Calculated properties

formula	case	method	remark	mean bond length ⟨d(Cu–O)⟩ [Å]	mean bridged Cu-Cu distance [Å]	mean Cu-Cu bond length [Å]	shortest intermolecular F···C distance [Å]	shortest intermolecular F···O distance [Å]	closest intermolecular F···F contact [Å]
solid Cu4(C3F5O2)4 (C3F5O2 has SMILES O=C([O-])C(F)(F)C(F)(F)F)	molecular crystal, SG P-1, 2 f.u./primitive cell, disordered structure treated as ordered	rev-vdW-DF2	the crystal's bond lengths may be wrong, to judge by measurements	1.889	2.676	2.612	2.95	2.79	2.76